Computed values

Formula & Symmetry & Theory & net spin moment [μ_B/atom] \\
\hline
chalcostibite CuSbS$_2$ & - & r2SCAN+D4 & 0.00 \\
Hf3Pd4Bi4 & I-42m & r²SCAN & 0.00 \\